Calculated properties

Zr$_{2}$Co$_{2}$Sn (No. 127) by LDA (remark: doubtful: it includes the strain energy of another functional's geometry) -> formation enthalpy -0.43 eV/atom
Ca$_{3}$PBr$_{3}$ (No. 221) by PET-OMat-S (machine-learned potential) -> formation enthalpy -1.86 eV/atom